{"formula": "Al₂PAs", "sg": "C2/m", "case": "silicon incorporated on the phosphorus sublattice, on 1 of 12 sublattice sites", "xc": "MVS", "density of states within about 0.4 eV of the Fermi energy [states/eV per atom]": 0.193}
{"formula": "Pt₇Cu₄", "sg": "P-1", "xc": "DFT-HSE06", "density of states within about 0.4 eV of the Fermi energy [states/eV per atom]": 0.556}